Simulation summary

At the DFT (r2SCAN) level, SnPbGe4S2Te4 [Cm] shows a volume of 27.7 Å³ per atom.

According to DFT (r2SCAN), HgMg5S3Se3 [P3m1] has a lattice constant a of 4.138 Å, a lattice constant c of 20.23 Å, a density of 3.627 g/cm³ and a mean distance to the nearest neighbour of 2.509 Å.

At the hybrid DFT (HSE06) level, AsScSeTe2 [R-3m] shows a calculated band gap of 0.69 eV.

At the DFT (r2SCAN) level, Zr2Ti2PbSb [I4mm] (remark: without LO-TO splitting) shows a highest zone-center phonon of 289 cm⁻¹.

At the HSE06+D3(BJ) level, Zr2TiSe4S2 [C2/m] shows a calculated smallest direct gap of 0.939 eV.

At the hybrid DFT (HSE06) level, CaZnHf2O6 [Imm2] shows an electron effective mass of 0.45 electron masses.

According to hybrid DFT (HSE06), LaSc5O9 [Cm] (-2.4% uniaxial strain along [010]) has a calculated band gap of 4.62 eV.

At the WC level, CsRbHCl [R3m] (+0.8% biaxial strain in the (0001) plane) shows a volume of 33.6 Å³ per atom.

According to hybrid DFT (HSE06), CdZn3Te4 [P-4m2] has a calculated band gap of 1.99 eV.

According to MACE-MPA-0 (machine-learned potential), TiFeCoSi [F-43m] (remark: without LO-TO splitting) has a highest zone-center phonon of 346 cm⁻¹.

According to rev-vdW-DF2, Ba2SrSc [P4mm] (remark: doubtful) has a mean Fermi velocity of 1.979 10⁵ m/s.

According to r2SCAN+D3(BJ), PtNiTe4 [C2/m] has a volume of 23.7 Å³ per atom.

According to WC, SbInS3 [P2_1/m] has a calculated band gap of 0.67 eV.

At the r2SCAN+D4 level, Sr4S3Se [P4/mmm] (at 0.5 GPa) (remark: without LO-TO splitting) shows a highest zone-center phonon of 249 cm⁻¹.

At the WC level, Cs3RbSe2 [P-4m2] shows a hole mass (harmonic mean over directions) of 2.437 m_e.

At the HSEsol level, Ba2LaTaO6 [R-3] (-2% biaxial strain in the (0001) plane) shows a calculated band gap of 5.09 eV.

At the EAM (force field) level, NiCu5 [C2/m] shows a volume of 11.7 Å³ per atom.

According to DFT (r2SCAN), BeCu2Cl4 [I-42m] has a lowest optical phonon at the zone centre (negative if imaginary) of 59.33 cm⁻¹, a mean electronic relative permittivity of 3.478, a long-wavelength refractive index (mean over directions) of 1.865 and a birefringence (extraordinary less ordinary index) of -0.016.

At the SevenNet-l3i5 (machine-learned potential) level, Rh4Ga3Ge [P4/mmm] shows a bulk modulus of 175 GPa.

At the DFT (r2SCAN) level, BaSrO4 [Cmmm] (-1% biaxial strain in the (100) plane) shows a lowest optical phonon at the zone centre (negative if imaginary) of -107.7 cm⁻¹, a mean electronic relative permittivity of 3.258 and a long-wavelength refractive index (mean over directions) of 1.805.

At the DFT (r2SCAN) level, MgHfRhGa [F-43m] shows a density of states within about 0.2 eV of the Fermi level of 0.473 states/eV per atom and a mean Fermi velocity of 4.944 10⁵ m/s.

According to PET-OMat-S (machine-learned potential), BaAs2 [C2/c] has a formation energy of -0.76 eV per atom.

According to PET-OMat-S (machine-learned potential), VNbMo4 [P-3m1] has a shear modulus (Hill average) of 81.01 GPa, a Young's modulus (Hill average) of 217.2 GPa, an elastic constant C11 of 332.2 GPa, an elastic constant C12 of 166.2 GPa, an elastic constant C13 of 186.5 GPa and an elastic constant C33 of 304.7 GPa.

At the AM05 level, wurtzite indium mononitride (-2.4% uniaxial strain along [11-20], other dimensions held) (remark: doubtful: the result may have an error that comes from the set-up or the analysis) shows a lowest optical phonon at the zone centre (negative if imaginary) of 80.48 cm⁻¹.